Compound, System, Functional, Remark, Result
F_O in amorphous In-Ga-Zn-O (In:Ga:Zn = 1:3:6), "O site originally coordinated by two Ga (1.87, 1.95 Å) and two Zn (1.99, 2.33 Å), Fermi level at the CBM, relative to ½F2 and ½O2", HISS, a learned potential made the glass; not checked against measurements; one site in one model, "E_form, charge state +1 0.08 eV; E_form, charge state -1 0.43 eV"
MoO2(C2H5)Cl on the (110) surface of molybdenum, -, r²SCAN+rVV10//rev-vdW-DF2, the same calculation in rev-vdW-DF2 missed its lab check, formation energy w.r.t. Mo(s) + CH4(g) + HCl(g) + H2O(g) + H2(g) -3.24 eV
Sc(C2H4)Cp2 adsorbed on Al/Sc-terminated Al3Sc(111), -, rev-vdW-DF2, this method missed its lab check, "E_form (ref. Sc(s), CH4(g), H2(g)) 9.78 eV"
F on O's site in amorphous InGaZnO4 of low density (4.75 g/cm³), "at an O site originally bonded to Zn at 1.95 Å, Zn at 2.00 Å, Zn at 2.05 Å, In at 2.06 Å, Fermi level at the conduction band minimum, against ½F2 and ½O2", DFT (r2SCAN), a learned potential made the glass; not checked against measurements; one site in one model, "E_form, charge state +1 -1.33 eV"
CH3C(O)2CHC(CH3)O on the (111) surface of rhodium, -, RPBE//rev-vdW-DF2, the same calculation in rev-vdW-DF2 missed its lab check, "ΔE_form with CH4, H2O and H2 gases as the energy reference 8.06 eV"
Ru(cyclo[C(C(CH3)2)CHCHC(CH3)CHCH])(chd) adsorbed on Ru(10-11), "chd: 1,3-cyclohexadiene", RPBE//rev-vdW-DF2, the same calculation in rev-vdW-DF2 missed its lab check, "E_form (ref. Ru(s), CH4(g), H2(g)) 17.94 eV"
CCHCHC adsorbed on Ir(211) already carrying 5.5 O adatoms per square nanometre, lateral cell area: 1.09 nm², RPBE//rev-vdW-DF2, the same calculation in rev-vdW-DF2 missed its lab check on clean surfaces, "E_f (vs. CH4(g), H2(g)) 5.81 eV; ΔE_ads relative to the clean surface (positive = weaker adsorption) 0.72 eV"
atomic H adsorbed on Ni/Si-terminated NiSi(111) precovered with 13.0 Si per nm², 1.16 nm² cell, RPBE//rev-vdW-DF2, the same calculation in rev-vdW-DF2 missed its lab check on clean surfaces, formation energy with H2(g) as the reference state -0.32 eV; ΔE_ads relative to the clean surface (positive = weaker adsorption) 0.21 eV